Simulation summary

- monoclinic Zr<sub>3</sub>NbBi (C2/m, #12): r2SCAN mean Bader charge on zirconium atoms 0.69 e, mean Bader charge on niobium atoms -0.80 e, mean Bader charge on bismuth atoms -1.28 e
- orthorhombic Ca<sub>2</sub>AgZn<sub>3</sub> (Fmmm, #69): r2SCAN ΔH<sub>f</sub> -0.28 eV atom⁻¹
- La3Y2Bi3 (P63/mcm): r2SCAN+rVV10 shear modulus G 29.0 GPa, modulus of elasticity in tension 73.6 GPa, Poisson coefficient 0.27, density 7.90 g/cm^3, B 53.4 GPa, universal anisotropic index 0.40
- AgPuBr5 (C2/c): r2SCAN+rVV10 shifted to the HSE06 gap calculated offset of the absorption onset above the band gap 0.03 eV, E<sub>onset</sub> (direct absorption, α = 10/μm) 1.75 eV, direct contribution to the absorption coefficient at 589 nm 6.4 per μm, ideal solar cell efficiency for a 0.5 μm thick absorber with direct absorption only 31.8 %
- rhombohedral BiMgO<sub>3</sub> (R-3, #148): r2SCAN 6s-projected electron count per Bi site in the occupied bands 1.4, occupied Bi 6s band centre relative to the VBM -8.81 eV, 6p-projected electron count per Bi site in the occupied bands 1.2, occupied Bi 6p band centre relative to the VBM -4.42 eV, 2p-projected electron count per O site in the occupied bands 5.1, occupied O 2p band centre relative to the VBM -2.80 eV
- Sc2Pt2Sn (P4/mbm): r2SCAN product of resistivity and electron mean free path along the least favourable axis 19.0 ×10⁻¹⁶ Ω m²
- orthorhombic Ca<sub>2</sub>GeSe<sub>3</sub> (Immm, #71): r2SCAN+rVV10 shifted to the HSE06 gap refractive index along the a axis at 589 nm 3.11, refractive index n along [010] at λ = 589 nm 5.82, real part of the refractive index for E ∥ c at 589 nm 3.05
- monoclinic V(BF<sub>4</sub>)<sub>2</sub> (C2/c, #15): r2SCAN+U calculated change in the smallest direct energy gap per unit volumetric strain -1.01 eV, relative change in magnetic moment per unit volumetric strain, (dM/M)/(dV/V) -0.01, B 7.7 GPa
- parkerite-type Ni<sub>3</sub>Bi<sub>2</sub>Se<sub>2</sub>: r2SCAN 4p-projected electron count per Se site in the occupied bands 4.5, mean energy of the filled selenium 4p states measured from the Fermi level -4.15 eV
- tetragonal Ag<sub>3</sub>Cl<sub>2</sub>F (I4/mmm, #139): r2SCAN 4d-projected electron count per Ag site in the occupied bands 9.9, occupied Ag 4d band centre relative to the VBM -2.12 eV, 3p-projected electron count per Cl site in the occupied bands 5.6, occupied Cl 3p band centre relative to the VBM -3.82 eV, 2p-projected electron count per F site in the occupied bands 5.7, occupied F 2p band centre relative to the VBM -3.46 eV
- 6R-CaSi2 (R-3m): r2SCAN imaginary dielectric function ε<sub>2</sub> (interband only) at 0.5 eV 0.57, imaginary dielectric function ε<sub>2</sub> (interband only) at 0.75 eV 1.5, imaginary dielectric function ε<sub>2</sub> (interband only) at 1 eV 1.1, imaginary dielectric function ε<sub>2</sub> (interband only) at 1.25 eV 3.3, imaginary dielectric function ε<sub>2</sub> (interband only) at 1.5 eV 7.0, imaginary dielectric function ε<sub>2</sub> (interband only) at 2 eV 10
- orthorhombic BaSrMgAsP (Cmc2<sub>1</sub>, #36): r2SCAN+rVV10 shifted to the HSE06 gap refractive index extrapolated to infinite wavelength 2.74, high-frequency relative permittivity 7.53, index of refraction n for 589 nm light 3.24, birefringence in the long-wavelength limit 0.047, birefringence Δn at 589 nm 0.153, E<sub>onset</sub> (direct absorption, α = 1/μm) 1.80 eV
- triclinic NaHg<sub>2</sub>I<sub>5</sub> (P1, #1): r2SCAN+rVV10 atomic volume 39.6 A^3/atom
- W6Mo5Mn (P-1): r2SCAN density of states at the Fermi energy 0.51 per eV per atom
- rhombohedral LiAgMn<sub>2</sub>Cl<sub>6</sub> (R3, #146): r2SCAN+U VB effective density of states at 300 K 2.6e+20 cm^-3, energy separation to the next valence band of the same spin 0.00 eV, magnitude of the VBM offset between spin channels 0.06 eV
- tetragonal Mg<sub>5</sub>Cu<sub>4</sub>Ag (P4/mmm, #123): r2SCAN intraband plasma frequency 7.99 eV, root-mean-square Fermi velocity 11.8 ×10⁵ m/s, ρ<sub>0</sub> × λ 9.38 ×10⁻¹⁶ Ω m², lowest free-carrier plasma energy 7.76 eV, ω<sub>p</sub>,max 8.11 eV, resistivity–mean free path product along the best axis 8.93 ×10⁻¹⁶ Ω m²